compound, space group, theory, result
Ag2BaSiSe2S2, "C2, #5", HSE06, computed minimum direct band gap 1.84 eV; computed E_g (with SOC) 1.56 eV
Cs2PaBr5F, I4mm, HSE06, computed minimum direct band gap 3.32 eV
K3PH6, "Cmc2_1, #36", HSE06, computed minimum direct band gap 3.96 eV; computed E_g (with SOC) 3.71 eV
C7H7BrSe, Pna21, r²SCAN+rVV10, computed minimum direct band gap 3.21 eV
AlCu2BaS4, "I222, #23", HSE06, computed minimum direct band gap 0.89 eV
MoTlF6, "C2/m, #12", HSE06, computed minimum direct band gap 2.06 eV
Sc3(SeO3)4F, P63, HSE06, computed minimum direct band gap 5.88 eV; computed E_g (with SOC) 5.79 eV
C18H28FeN14O2Se2, "P-1, #2", r²SCAN+rVV10, computed minimum direct band gap 2.68 eV